Q: What does r²SCAN+U give for Sr3ScCrO6 (space group R-3c) (at 300 K)?
A: The frequency below which heat is carried (50%) is 92 cm-1 and the frequency below which heat is carried (90%) is 311 cm-1.

Task: estimate the r2SCAN result for xenotime YPO4 (space group I41/amd) (at 300 K).
Answer: frequency below which heat is carried (50%) 89 cm-1 and frequency below which heat is carried (90%) 218 cm-1

Q: What does r2SCAN give for orthorhombic Ir₂Si (space group Pnma, #62) (300 K)?
A: The frequency below which heat is carried (50%) is 71 cm-1 and the frequency below which heat is carried (90%) is 147 cm-1.

Task: estimate the r²SCAN+rVV10 result for monoclinic SiTeS (space group P2₁/c, #14) (300 K).
Answer: frequency below which heat is carried (50%) 30 cm-1 and frequency below which heat is carried (90%) 336 cm-1

Task: estimate the r2SCAN result for rhombohedral GaSb₃(PO₄)₆ (space group R3, #146) (600 K).
Answer: frequency below which heat is carried (50%) 54 cm-1 and frequency below which heat is carried (90%) 232 cm-1

Q: What does r²SCAN+U give for monoclinic Ca₂CoWO₆ (space group P2₁/c, #14) (600 K)?
A: The frequency below which heat is carried (50%) is 71 cm-1 and the frequency below which heat is carried (90%) is 264 cm-1.

Task: estimate the r2SCAN result for monoclinic NaNbS₆ (space group Cc, #9) (300 K).
Answer: frequency below which heat is carried (50%) 36 cm-1 and frequency below which heat is carried (90%) 94 cm-1

Task: estimate the r2SCAN result for trigonal SiC (space group P3m1, #156) (300 K).
Answer: frequency below which heat is carried (50%) 179 cm-1 and frequency below which heat is carried (90%) 361 cm-1

Task: estimate the r²SCAN+rVV10 result for α-Hg₂MoO₄ (300 K).
Answer: frequency below which heat is carried (50%) 33 cm-1 and frequency below which heat is carried (90%) 183 cm-1

Q: What does r²SCAN+U give for Rb2MnF6 (space group P63mc) (at 300 K)?
A: The frequency below which heat is carried (50%) is 42 cm-1 and the frequency below which heat is carried (90%) is 88 cm-1.

Task: estimate the r2SCAN result for ZrS (space group P4/nmm) (at 600 K).
Answer: frequency below which heat is carried (50%) 94 cm-1 and frequency below which heat is carried (90%) 247 cm-1

Q: What does r2SCAN give for rhombohedral KZn₄Sb₃O₁₂ (space group R3, #146) (600 K)?
A: The frequency below which heat is carried (50%) is 45 cm-1 and the frequency below which heat is carried (90%) is 124 cm-1.

Q: What does r²SCAN+rVV10 give for monoclinic PSe (space group C2/m, #12) (300 K)?
A: The frequency below which heat is carried (50%) is 67 cm-1 and the frequency below which heat is carried (90%) is 149 cm-1.

Task: estimate the r2SCAN result for MgCdZn2S4 (space group I-42m) (at 300 K).
Answer: frequency below which heat is carried (50%) 40 cm-1 and frequency below which heat is carried (90%) 88 cm-1

Task: estimate the r²SCAN+U result for rhombohedral CrIrF₆ (space group R3̄, #148) (300 K).
Answer: frequency below which heat is carried (50%) 66 cm-1 and frequency below which heat is carried (90%) 134 cm-1

Task: estimate the r2SCAN result for tetragonal ZnGa₂GeN₄ (space group I4̄2m, #121) (300 K).
Answer: frequency below which heat is carried (50%) 87 cm-1 and frequency below which heat is carried (90%) 207 cm-1

Q: What does r2SCAN give for triclinic Al₁₁O₁₅N (space group P1, #1) (600 K)?
A: The frequency below which heat is carried (50%) is 113 cm-1 and the frequency below which heat is carried (90%) is 237 cm-1.

Task: estimate the r²SCAN+U result for cubic Ba₂FeSbO₆ (space group Fm3̄m, #225) (600 K).
Answer: frequency below which heat is carried (50%) 78 cm-1 and frequency below which heat is carried (90%) 259 cm-1

Task: estimate the r2SCAN result for Sr3Al3TaSi2O14 (space group P321) (at 300 K).
Answer: frequency below which heat is carried (50%) 59 cm-1 and frequency below which heat is carried (90%) 298 cm-1

Task: estimate the r²SCAN+rVV10 result for cubic ordered InAs₀.₇₅P₀.₂₅ (space group P4̄3m, #215) (300 K).
Answer: frequency below which heat is carried (50%) 33 cm-1 and frequency below which heat is carried (90%) 64 cm-1

Task: estimate the r²SCAN+rVV10 result for tetragonal GdOBr (space group P4/nmm, #129) (600 K).
Answer: frequency below which heat is carried (50%) 68 cm-1 and frequency below which heat is carried (90%) 417 cm-1

Q: What does r2SCAN give for YWN3 (space group Cmcm) (at 300 K)?
A: The frequency below which heat is carried (50%) is 78 cm-1 and the frequency below which heat is carried (90%) is 190 cm-1.

Q: What does r²SCAN+rVV10 give for tetragonal AgGaSnS₄ (space group I4̄, #82) (600 K)?
A: The frequency below which heat is carried (50%) is 28 cm-1 and the frequency below which heat is carried (90%) is 79 cm-1.

Q: What does r²SCAN+U give for monoclinic AlWO₄ (space group C2/m, #12) (300 K)?
A: The frequency below which heat is carried (50%) is 98 cm-1 and the frequency below which heat is carried (90%) is 294 cm-1.